In2GaSb3 (space group P3m1) | MACE-MPA-0 (machine-learned potential) | bulk modulus B 43 GPa